Simulation summary

gas-phase dissociative electron attachment e⁻ + SbMe2(NiPr2) → SbMe(NiPr2)⁻ + CH3 | B2GP-PLYP-D3(BJ)//ωB97X-D3(BJ) (remark: not checked against measurements) | thermodynamic threshold energy at 0 K 1.46 eV
amorphous Ga-Zn oxide (Ga:Zn = 1:1), O atom (neighbours Zn at 1.86 Å (which has 3 O), Ga at 1.87 Å (4 O), Zn at 1.92 Å (4 O)), defect-free, quenched sample 5, 1 eV broadening, energy scale calibrated to ZnO's measured peak | r²SCAN with a full core hole (remark: not checked against measurements; a learned potential made the glass) | O K-edge XAS peak cross-section (1st of 4 peaks) 0.99 Mb | O K-edge absorption cross section at the 2nd of 4 peaks 0.74 Mb | maximum cross-section of the 3rd of 4 peaks in the O K-edge absorption spectrum 0.55 Mb | photoabsorption cross-section σ at O K-edge peak 4 of 4 0.49 Mb
substitutional niobium on an nickel site in a-Ni50Ta50, sample mean, one value per site | r2SCAN meta-GGA (remark: a learned potential made the glass) | Bader charge on the Nb atom 0.52 e | atomic volume of Nb from Bader analysis 15.0 Å^3 | Nb magnetic moment 0 Bohr magnetons | nearest-neighbor distance of Nb 2.43 Å
amorphous indium zinc oxide with an atomic In:Zn ratio of 1:2, In atom (bonded to 6 O; 3.78 Å from the defect) at interstitial H (charge -1; as a hydroxyl; nearest metals In at 2.4 Å, Zn at 2.5 Å, Zn at 2.5 Å, In at 2.6 Å and Zn at 3.4 Å) | r2SCAN meta-GGA (remark: not checked against measurements; a learned potential made the glass; it may ionize in a larger cell; metals trap two of the electrons, and in HSE06 such forms are almost never as stable as charge +1; without the cell's charged background, about 0.2 eV higher per unit of positive charge; with the core hole its sign may differ) | ΔE_B(In 1s, initial state) with respect to the pristine-film In average 0.12 eV | ΔE_B(In 1s, initial state) with respect to the same site in the defect-free cell 0.32 eV